{"compound": "Mg2ScNbN4 (magnesium scandium niobium nitride)", "space_group": "P2/m, No. 10", "method": "r²SCAN with spin–orbit coupling", "remark": "The undoped crystal's own electrons and holes change the coefficient by 10 μV/K or more up to 10¹⁸ per cm³ at 600 K and up to 10¹⁹ at 900 K, and the second set's often at heavier doping and lower temperature too. Those values, of which some even have their sign reversed, hang on the gap, and on giving electrons and holes the same relaxation time. r2SCAN usually makes a gap too narrow. HSE06 gives these bands a gap of 1.08 eV", "undoped conductivity σ divided by scattering time τ at room temperature [×10¹⁸ per Ω m s]": 4.9e-05, "undoped conductivity σ divided by scattering time τ at 600 K [×10¹⁸ per Ω m s]": 0.029, "undoped conductivity σ divided by scattering time τ at 900 K [×10¹⁸ per Ω m s]": 0.33}
{"compound": "CdSnSbAs", "space_group": "Cc, No. 9", "system": "at 600 K", "method": "r²SCAN+rVV10", "a-axis lattice thermal conductivity of a single 100 nm grain [W/(m K)]": 1.3, "lattice thermal conductivity κL of an individual 100 nm crystallite along the b axis [W/(m K)]": 1.2, "phonon thermal conductivity in the c direction inside one 100 nm grain [W/(m K)]": 1.2}
{"compound": "AgGaAl4S8", "space_group": "P-42m", "system": "at 300 K", "method": "DFT (r2SCAN)", "phonon thermal conductivity (κph) [W/(m K)]": 3.5, "isotopically pure lattice thermal conductivity [W/(m K)]": 3.6, "lattice thermal conductivity of a polycrystal with 100 nm grains [W/(m K)]": 2.6, "thermal diffusivity due to phonons [mm²/s]": 2.2, "constant-volume heat capacity [MJ/(m³ K)]": 1.64, "anharmonic linewidth/frequency (heat-capacity-weighted, %)": 1.7}
{"compound": "Na3Sr3GaP4", "space_group": "P63mc", "method": "r²SCAN+rVV10 and r²SCAN", "electron polaron coupling constant α": 0.873, "e⁻ polaron binding energy [meV]": 28, "effective mass of the electron polaron [m_e]": 0.33, "valence-band Fröhlich constant": 1.29, "Eb (hole polaron) [meV]": 42, "polaronic hole mass [m_e]": 0.68}
{"compound": "Th3P4-type La3Te4", "system": "Te 3d core level, reference: NiTe2, in space group 164", "method": "DFT (r2SCAN)", "BE relative to EF [eV]": 573.22, "XPS binding energy shift [eV]": 0.60, "initial-state CLS [eV]": -0.01, "screening correction to the initial-state core-level shift [eV]": 0.61}
{"compound": "rynersonite (CaTa2O6)", "method": "DFT (r2SCAN)", "electron polaron coupling constant α": 3.44, "e⁻ polaron binding energy [meV]": 279, "effective mass of the electron polaron [m_e]": 4.0, "valence-band Fröhlich constant": 6.87, "effective longitudinal optical phonon frequency [meV]": 78}
{"compound": "BaAg2O4 (barium silver oxide)", "space_group": "I4_1/a, No. 88", "system": "at 600 K", "method": "DFT (r2SCAN)", "frequency ω at which the normalized cumulative κL reaches 50% [cm-1]": 48, "frequency ω at which the normalized cumulative κL reaches 90% [cm-1]": 117}
{"compound": "Ba4SnTe5 (barium tin telluride)", "space_group": "I4, No. 79", "method": "DFT (r2SCAN)", "Kurtz–Perry effective second-harmonic generation coefficient dKP [pm/V]": 21.5, "maximum SHG coefficient d for parallel pump and harmonic polarizations [pm/V]": 40.5, "Miller's delta [pm/V]": 0.123}
{"compound": "FrY3F10 (francium yttrium fluoride)", "space_group": "Fm-3m, No. 225", "system": "at 600 K", "method": "DFT (r2SCAN)", "third- to second-order force ratio F3/F2 in percent at classical thermal displacements": 25, "% of heat-carrying phonon scattering from 4ph processes": 12, "percentage contribution of tunneling to thermal conductivity": 31}
{"compound": "Gd2Ti2O7 (gadolinium titanium oxide)", "space_group": "C2/m, No. 12", "method": "hybrid DFT (HSE06)", "clamped-ion dielectric permittivity ε(∞)": 3.67, "refractive index": 1.92, "linear birefringence": 0.049, "normal-incidence reflectance below the band gap": 0.099, "optical polarizability [Å³ per formula unit]": 18.8, "measured": "Gd2Ti2O7 (Fd-3m): refractive index = 2.34 (film, approximate)"}
{"compound": "BaCrSe2F", "space_group": "P21/m", "system": "at 300 K", "method": "DFT (r2SCAN)", "third- to second-order force ratio F3/F2 in percent at classical thermal displacements": 19, "% of heat-carrying phonon scattering from 4ph processes": 10, "percentage contribution of tunneling to thermal conductivity": 4}
{"compound": "BaNi2V2O8 (barium nickel vanadium oxide)", "space_group": "R-3, No. 148", "system": "at 600 K", "method": "r²SCAN+U", "upper cut-off frequency enclosing 50% of the integrated spectral thermal conductivity κ(ω) for 100 nm grains [cm-1]": 69, "upper cut-off frequency enclosing 90% of the integrated spectral thermal conductivity κ(ω) for 100 nm grains [cm-1]": 334}
{"compound": "Er2CdS4 spinel", "method": "DFT (r2SCAN)", "vibrational frequency with the highest IR intensity [cm-1]": 188, "IR intensity of the most intense mode [km/mol]": 1950, "total IR intensity [km/mol]": 2966, "maximum polar LO phonon wavenumber [cm-1]": 325}
{"compound": "NaInBr4 (sodium indium bromide)", "space_group": "P2_12_12_1, No. 19", "method": "r²SCAN+rVV10 and r²SCAN", "centre wavenumber of the strongest Raman band [cm-1]": 188, "area percentage of the strongest Raman peak": 43, "scattering efficiency of the most intense Raman band [×10⁻⁹ per cm per sr]": 590, "total Raman scattering efficiency [×10⁻⁹ per cm per sr]": 1400, "mean ε∞": 3.24}
{"compound": "ScTiN2 (scandium titanium nitride)", "space_group": "R-3m, No. 166", "method": "DFT (r2SCAN)", "Sc-projected ⟨ωph⟩ [cm-1]": 297, "Ti-projected ⟨ωph⟩ [cm-1]": 258, "N-projected ⟨ωph⟩ [cm-1]": 513}
{"compound": "IrNb3(PO4)6", "space_group": "R3, No. 146", "method": "DFT (r2SCAN)", "ordinary refractive index": 1.976, "index of refraction for c-polarized light": 1.943}